When an O atom (bonded to 2 In and 2 Zn; 3.86 Å from the defect) at interstitial H (charge -1; as a hydroxyl; nearest metals Ga at 2.5 Å, In at 2.7 Å, Zn at 3.0 Å, In at 3.4 Å and In at 3.5 Å) in amorphous InGaZnO4 (cooled at 270 K/ps) is calculated with DFT-r2SCAN (remark: not checked against measurements; a learned potential made the glass; it may ionize in a larger cell; metals trap two of the electrons, and in HSE06 such forms are almost never as stable as charge +1; without the cell's charged background, about 0.2 eV higher per unit of positive charge; with the core hole its sign may differ), the ΔE_B(O 1s, initial state) with respect to the pristine-film O average is 0.40 eV and the initial-state O 1s core-level binding energy shift relative to the same atom in the defect-free structure is 0.37 eV.